ScAgSe₂ in No. 156 by HSE06 → bulk modulus 61 GPa
Ga₂TeSe in No. 164, P-3m1 order with 17% unlike pairs by rev-vdW-DF2 → formation energy per atom -0.42 eV per atom
BaAsP₂ in No. 2 by GW (G₀W₀@r2SCAN) → computed E_gap 1.20 eV
Ru₂Ir₉Co in No. 123 by PET-OMat-S (machine-learned potential) → formation energy per atom -0.02 eV per atom
KHBr₂ in No. 140, +3% shear strain between [001] and [100] by HSE06 → average distance from each atom to its closest neighbor 2.134 angstrom, shortest K–neighbor distance in the first coordination shell 3.443 angstrom, largest K–ligand distance in the first coordination shell 3.527 angstrom
Mn₂Rh₃As in No. 164 by PET-OMat-S (machine-learned potential) → average volume per atom 14.3 A^3/atom
CdGa₂Te₄ in No. 111 by PBEsol → computed E_gap 0.59 eV
Fe₇Pt₂Ni₅ in No. 123 by AM05 → computed E_gap 0.00 eV